First-principles data

compound  theory  remark  single-path hopping rate in the most favorable direction at 25 °C [s⁻¹]  single-path hopping rate in the most favorable direction at 100 °C [s⁻¹]  single-path hopping rate in the most favorable direction at 250 °C [s⁻¹]  single-path hopping rate in the most favorable direction at 400 °C [s⁻¹]
single Ru adatom on Sn-substituted Cu(111) (Sn in 1/4 of the top layer)  transition-state theory on r2SCAN+rVV10  not checked against measurements; functionals disagree on its spin; the added element's arrangement is assumed  11000  530000  4.3e+07  4.9e+08